Simulation summary

Calculations on GeSi9 (Imm2, No. 44) with DFT-PBEsol yield a ΔHf of 0.00 eV/atom.
With DFT-HSE06, we obtain for titanium tritelluride (P4/mmm, No. 123) a ΔHf of -0.27 eV/atom.
With PET-OMat-S (machine-learned potential), we obtain for Ti2GaN (R-3m) a ΔHf of -1.20 eV/atom.
With PET-OMat-S (machine-learned potential), we obtain for MgZn2C3N6 (C2/m, No. 12) a ΔHf of -0.29 eV/atom.
Calculations on Lu2AlSi2 (Immm, No. 71) with WC (remark: doubtful: it includes the strain energy of another functional's geometry) yield a ΔHf of -0.73 eV/atom.
With rev-vdW-DF2, we obtain for NbPd (Pmma, No. 51) a ΔHf of -0.28 eV/atom.
With DFT-HSE06, we obtain for Y2InN (R-3m, No. 166) (remark: doubtful: it includes the strain energy of another functional's geometry) a ΔHf of -1.15 eV/atom.
Calculations on MnNiPtAl (F-43m) with DFT-PBEsol yield a ΔHf of -0.51 eV/atom.
Calculations on RbTlS2 (P-6m2, No. 187) with DFT-PBEsol yield a ΔHf of -0.60 eV/atom.
With MS-B86bl, we obtain for W2IrCu (I4/mmm, No. 139) a ΔHf of 0.15 eV/atom.
Calculations on Mg2La2Cu2Si3Ge (C2) with PET-MAD-S 1.6 (machine-learned potential) yield a ΔHf of -0.56 eV/atom.
Calculations on ScMnFe4 (F-43m, No. 216) with DFT-PBEsol yield a ΔHf of -0.07 eV/atom.
As measured, TiAl (γ, P4/mmm) has a formation enthalpy of -75.32 kJ/mol (300 K). Calculations on titanium aluminide (P4/mmm, No. 123) with OFR2 yield a ΔHf of -0.11 eV/atom.
Calculations on LaAlCl6 (Fm-3m) with PET-MAD-S 1.6 (machine-learned potential) yield a ΔHf of -2.12 eV/atom.
With DFT-PBEsol, we obtain for Sc3PdAg2 (P4/mmm, No. 123) a ΔHf of -0.50 eV/atom.
With PET-MAD-S 1.6 (machine-learned potential), we obtain for Na2BeGeS4 (I-4, No. 82) a ΔHf of -1.08 eV/atom.